First-principles data

## In<sub>3</sub>P<sub>2</sub>As [I-4m2]
LDA results
remark: without LO-TO splitting
top optical phonon: 322 cm-1